First-principles data

| compound | system | functional | remark | arsenic-75 hyperfine tensor eigenvalue with the smallest absolute value [MHz] | ⁷⁵As principal hyperfine coupling constant of intermediate magnitude [MHz] | ⁷⁵As hyperfine principal component A_zz (largest in magnitude) [MHz] |
|---|---|---|---|---|---|---|
| cubic gallium(III) arsenide | W at an interstitial site, charge +3, spin 3/2, about Td symmetry, nucleus: As with 4 Ga at 2.44 to 2.45 Å, 8.52 Å from the atom with the most spin, mean of 12 alike | HSE06 | the isotropic part lacks core polarization; in a test radical the isotropic part was over 25% off the all-electron value | 0.73 | 0.73 | 1.38 |